| formula | space group | system | method | remark | result |
|---|---|---|---|---|---|
| CoPt8 | I4/mmm | (001)-plane biaxial strain: +0.75% | DFT (PBEsol) | - | frequency of the lowest Γ-point optical mode (negative values denote imaginary frequencies) 92.58 cm⁻¹ |
| AgAuNi10 | C2/m | - | hybrid DFT (HSE06) | doubtful: the cell isn't fully relaxed | magnetization M 0.77 Bohr magnetons per atom |
| ScNi6P4 | P-6m2 | - | rVV10 | - | computed band gap 0.00 eV |
| GaN4 | P-1 | - | DFT (r2SCAN) | - | density of states N(E) averaged over approximately EF ± 0.4 eV 0.210 states/eV per atom |
| Au2In3Sn | P-4m2 | - | DFT (PBEsol) | - | frequency of the lowest Γ-point optical mode (negative values denote imaginary frequencies) 52.14 cm⁻¹; basal-plane ρe-ph at room temperature 12.05 μΩ-cm; c-axis ρe-ph at room temperature 13.06 μΩ-cm; λ 0.417; electron mean free path (EMFP) at room temperature 11.87 nm |
| Nb2V2CN3 | P2/m | - | hybrid DFT (HSE06) | doubtful: it includes the strain energy of another functional's geometry | formation energy -1.00 eV/atom |
| NaMgRhH6 | F-43m | - | r2SCAN+SOC | - | effective mass of electrons 0.49 m_0 |
| Nb4CuIn | I422 | - | SevenNet-0 (machine-learned potential) | without LO-TO splitting | ω_max(Γ) 219 cm⁻¹ |